{"compound": "GaIr3SiY", "space_group": "No. 187", "method": "r2SCAN meta-GGA", "heat of formation [eV atom⁻¹]": -0.86}
{"compound": "BaN2Zr", "space_group": "No. 166", "method": "r2SCAN meta-GGA", "heat of formation [eV atom⁻¹]": -1.34}
{"compound": "BaHgS2", "space_group": "No. 26", "method": "r2SCAN+rVV10", "heat of formation [eV atom⁻¹]": -1.38}
{"compound": "H7Mg2Rh", "space_group": "No. 166", "method": "r2SCAN meta-GGA", "heat of formation [eV atom⁻¹]": -0.31}
{"compound": "Rb3Ga4SbBr12", "space_group": "I23", "method": "r2SCAN+rVV10", "heat of formation [eV atom⁻¹]": -1.23}
{"compound": "LiMg", "space_group": "No. 227", "method": "r2SCAN meta-GGA", "heat of formation [eV atom⁻¹]": -0.03}
{"compound": "H2N2Sn", "space_group": "No. 122", "method": "r2SCAN+rVV10", "heat of formation [eV atom⁻¹]": -0.05}
{"compound": "Sb2Se2Te", "space_group": "No. 166", "method": "r2SCAN+D4", "heat of formation [eV atom⁻¹]": -0.19}
{"compound": "ClO4Ta", "space_group": "No. 4", "method": "DFT (PBE)", "heat of formation [eV atom⁻¹]": -1.48}
{"compound": "Br3LiSr", "space_group": "No. 161", "method": "r2SCAN meta-GGA", "heat of formation [eV atom⁻¹]": -2.12}
{"compound": "Dy5S8Zr", "space_group": "No. 71", "method": "DFT (PBEsol)", "heat of formation [eV atom⁻¹]": -2.06}
{"compound": "alpha-H2Mg", "space_group": "No. 136", "measured": "formation enthalpy -74.5 kJ/mol, or -0.257 eV/atom (rutile type, 298 K)", "method": "r2SCAN meta-GGA", "heat of formation [eV atom⁻¹]": -0.27}
{"compound": "Zr2TcIn", "space_group": "P4/mmm", "method": "r2SCAN meta-GGA", "heat of formation [eV atom⁻¹]": -0.46}
{"compound": "KLuMgS3", "space_group": "No. 63", "method": "HSE06+D3", "heat of formation [eV atom⁻¹]": -1.89}
{"compound": "NaWO2N", "space_group": "I4cm", "method": "r2SCAN+rVV10", "heat of formation [eV atom⁻¹]": -1.73}
{"compound": "ThIrC", "space_group": "P42/mmc", "method": "r2SCAN meta-GGA", "heat of formation [eV atom⁻¹]": -0.63}